According to a mean-field microkinetic model on rev-vdW-DF2 (worse than guessing on published processes), thermal Ru ALD on Ru(0001) using (ethylbenzene)(1,3-butadiene)Ru(0) and N$_{2}$O (doses: 10 Pa for 2 s then 100 Pa for 10 s, with 5 s purges, PhEt: ethylbenzene) (remark: this model missed its lab check; the precursor already loosens a ligand as it lands; the model has no sink for the precursor's carbon, so any that stays limits growth; no growth of Ru, with solid C favoured; that may be false, as this functional puts deposition too far uphill) has a net growth per cycle (GPC) of Ru at 100 °C of 0.00 atoms/nm² and a net growth per cycle (GPC) of Ru at 200 °C of 0.00 atoms/nm².